{"compound": "Ag(111) (Fm-3m)/ZrS2(0001) (P-3m1)", "method": "r2SCAN+rVV10 with HSE06 band edges", "remark": "this method failed a lab check: a barrier's change between two metals on one substrate", "Schottky barrier to the conduction band [eV]": 0.21, "Schottky barrier to the valence band [eV]": 1.46}